| Compound | Case | Functional | Result |
|---|---|---|---|
| NbMoS4 | Al substituting for Mo in a sheet, under +4% of biaxial strain in its plane, 25% Al | PBEsol | thickness excluding van der Waals radii 3.064 Å; average distance from the dopant site to its 6 nearest neighbors 2.516 Å; change in the in-plane area per atom 0.000 % |
| Hf2Pt3S7Se3 | neutral Se vacancy (site 1 of 3) in a sheet, 30-atom cell | PBEsol | thickness excluding van der Waals radii 3.970 Å; mean radial displacement of the defect's first coordination shell (positive outward) 0.513 Å; max. displacement of host atoms 0.755 Å |
| ZrTiSe2Te2 | neutral antisite Te on the Se sublattice (Te_Se) in a sheet, 36-atom supercell | r2SCAN | thickness excluding van der Waals radii 3.607 Å; mean radial displacement of the defect's first coordination shell (positive outward) 0.040 Å; max. displacement of host atoms 0.073 Å |
| Mo3S5Te | neutral Mo vacancy (V_Mo) (next to 5 S and 1 Te) in a sheet, 27-atom supercell | PBEsol | thickness excluding van der Waals radii 3.532 Å; mean radial displacement of the defect's first coordination shell (positive outward) -0.068 Å; max. displacement of host atoms 0.606 Å |
| SnPtS2Se2 | neutral Se vacancy (V_Se) (next to 1 Pt and 2 Sn) in a sheet, 36-atom supercell | HSE06 | thickness excluding van der Waals radii 3.321 Å; mean radial displacement of the defect's first coordination shell (positive outward) 0.102 Å; max. displacement of host atoms 0.702 Å |
| PdGeSe4 | neutral Se vacancy (next to 2 Ge and 1 Pd) in a sheet, 36-atom cell | r2SCAN | thickness excluding van der Waals radii 3.104 Å; mean radial displacement of the defect's first coordination shell (positive outward) 0.202 Å; max. displacement of host atoms 0.385 Å |
| Bi2O2ClBr | neutral antisite Br on the Cl sublattice (Br_Cl) in a sheet, with -2% equibiaxial in-plane strain applied to a 24-atom cell | PBEsol | thickness excluding van der Waals radii 5.836 Å; mean radial displacement of the defect's first coordination shell (positive outward) -0.001 Å; max. displacement of host atoms 0.008 Å |